Calculations on HfTiRh2Si2 in Pmn21, orthorhombic with vdW-DF-cx yield a formation energy from the elements of -1.03 eV atom⁻¹.
With r²SCAN, we obtain for a copper atom occupying a platinum lattice site in Zr2PtSi2 in P4/mbm, tetragonal (1 in 6) a lattice parameter a of 6.401 Å, a lattice parameter c of 4.090 Å, an average bond length at the dopant site (4 nearest neighbors) of 2.511 Å and a ΔV/V (per-atom volumes) of -0.327 %.
With GGA-PBEsol, we obtain for a titanium atom occupying a zirconium lattice site in Zr2MoB6 in P6/mmm, hexagonal (1 in 12) a ΔE_sub of -0.03 eV.
Calculations on an YScRhPt(1 1 0) slab in P4mm, tetragonal (4.7 Å film) with HSE12s (remark: doubtful) yield a mean density of states in a window of roughly ±0.2 eV centred on EF of 0.631 states/eV per atom.
With LDA, we obtain for a neutral germanium-site vacancy (site 1 of 3) in SiGe in P-6m2, hexagonal (36-atom cell) a calculated HOMO-LUMO gap of 0.000 eV.
Calculations on a phosphorus atom occupying a nitrogen lattice site (next to 4 Hf, 1 Mo and 1 Ti) in Hf2TiMoN2 in Amm2, orthorhombic (1 in 8) with r²SCAN yield a ΔE_sub of 3.01 eV.
Calculations on a neutral iron-site vacancy in TlFeS2 in C2/m, monoclinic (32-atom cell) with GGA-PBEsol (remark: doubtful) yield a spin polarization near EF of -3.64 %, a total magnetic moment per cell of 4.76 Bohr magnetons and a largest single-site spin moment (m_max) of 1.958 Bohr magnetons.
With PET-OMAD-S (machine-learned potential), we obtain for an Y3Cu2(1 0 0) slab in Cmmm, orthorhombic (4.4 Å film) a specific surface energy of 1.08 J/m².
With GGA-PBEsol, we obtain for a (100) thin film of Ca4Sb2N (about 10 Å thick (on the ordered crystal's own axes), with Sr for the outermost Ca) a WF of 3.83 eV.
With SCAN+rVV10, we obtain for a germanium atom occupying a boron lattice site in LiBaBO3 in P21/c, monoclinic (1 in 8) a calculated widest gap in the density of states around EF of 2.280 eV and a calculated HOMO-LUMO gap of 1.246 eV.
Calculations on a TaCo3(0001) slab in P63/mmc, hexagonal (10.3 Å film) with r²SCAN yield a mean density of states in a window of roughly ±0.2 eV centred on EF of 0.433 states/eV per atom, a spin polarization near EF of -52.24 % and a largest single-site spin moment (m_max) of 1.414 Bohr magnetons.
With GGA-PBEsol, we obtain for an Y5ZrN6(0 1 0) slab in C2/m, monoclinic (10.2 Å film) a mean density of states in a window of roughly ±0.2 eV centred on EF of 0.257 states/eV per atom.
Calculations on MgCd3Zn2Se6 in Cm, monoclinic with GGA-PBEsol yield a V/N of 25.9 Å³/atom.
Calculations on perovskite ScVO3 with LC-ωPBE yield a calculated HOMO-LUMO gap of 8.394 eV and a largest single-site spin moment (m_max) of 1.619 Bohr magnetons.
Calculations on P substituting for Se (next to 2 Hf and 1 V) in Hf2ZrV2Se10 in C2/m (10% P) with r2SCAN+D3(BJ) yield a mean density of states in a window of roughly ±0.4 eV centred on EF of 0.361 states/eV per atom, a spin polarization near EF of 51.86 %, a total magnetic moment per cell of 1.475 Bohr magnetons and a largest single-site spin moment (m_max) of 1.502 Bohr magnetons.
With PET-OMat-S (machine-learned potential), we obtain for CdHgTeS in Cc, monoclinic a mixing enthalpy with respect to I-42d CdHgS2 and I-42d CdHgTe2 of 14.58 meV per atom.
With PET-MAD-S 1.6 (machine-learned potential), we obtain for a BaBe2N2(1 0 1) slab in I4/mcm, tetragonal (4.7 Å film) a specific surface energy of 0.87 J/m².
Calculations on the (10-10) surface of Ba6NiCu in P-31c (13.2 Å film) with BLYP (remark: doubtful: it includes the strain energy of another functional's geometry) yield a specific surface energy of 0.37 J/m².
Calculations on a silicon atom occupying an antimony lattice site in La5Ni2Sb in Fmmm, orthorhombic (1 in 4) with SOGGA (remark: doubtful: it includes the strain energy of another functional's geometry) yield a ΔE_sub of 0.83 eV.
Calculations on KSr2BiO5 in Immm, orthorhombic with PBEsol+D3(BJ) (remark: doubtful: it includes the strain energy of another functional's geometry) yield a formation energy from the elements of -2.10 eV atom⁻¹.
Calculations on a neutral osmium-site vacancy in filled skutterudite LaOs4As12 (34-atom cell) with r²SCAN yield a mean density of states in a window of roughly ±0.4 eV centred on EF of 0.181 states/eV per atom.
Calculations on the (010) surface of YIrGe in Pnma (8.5 Å film) with r2SCAN+SOC yield a calculated band-gap energy of 0.00 eV.
Calculations on BaCuAsS4 in I-4, tetragonal with LDA yield a calculated widest gap in the density of states around EF of 1.058 eV and a calculated HOMO-LUMO gap of 1.058 eV.
With GGA-PBEsol, we obtain for the (010) surface of CaAg2GeF8 in Cmmm (11.4 Å film) a calculated minimum direct band gap of 1.705 eV.
With SevenNet-l3i5 (machine-learned potential), we obtain for a titanium atom occupying a zirconium lattice site in ZrCu2Ga in P63/mmc, hexagonal (1 in 8) a ΔE_sub of 0.47 eV.
Calculations on a neutral selenium interstitial in PtPd3Se8 in C2/m, monoclinic (36-atom cell) with r2SCAN+rVV10 yield a mean density of states in a window of roughly ±0.4 eV centred on EF of 0.372 states/eV per atom.
Calculations on a (100) thin film of VRh8 (about 8 Å thick ({110} on the underlying cubic axes), with Ir for the outermost Rh) with PBEsol+DMFT yield a maximum long-time d-shell magnetic moment in the paramagnetic phase of 0.137 Bohr magnetons, a largest equal-time local magnetic moment of any d shell of 1.825 Bohr magnetons and a mass enhancement factor of 1.119.
With r2SCAN+SOC, we obtain for the (11-20) surface of IrSb in P63/mmc (10.0 Å film) (remark: doubtful: it includes the strain energy of another functional's geometry) a specific surface energy of 1.15 J/m².
With GGA-PBEsol, we obtain for a neutral H interstitial in antiperovskite Rb3AuO in Pm-3m (40-atom cell) (remark: doubtful) a total magnetic moment per cell of 1 Bohr magnetons.
Calculations on neutral gallium on the aluminum site in InGaAl2P4 in I-42m, tetragonal (40-atom cell) with r²SCAN yield a calculated widest gap in the density of states around EF of 1.950 eV and a calculated HOMO-LUMO gap of 1.950 eV.
Calculations on Sc4V3FeO12 in P-1, triclinic with GGA-PBEsol (remark: doubtful) yield a formation energy from the elements of -2.83 eV atom⁻¹.
Calculations on a neutral scandium-site vacancy in Sc2Co6B in Fm-3m, cubic (36-atom cell, from the pure elements) with HSE (remark: doubtful: it includes the strain energy of another functional's geometry) yield a formation energy of -7.60 eV.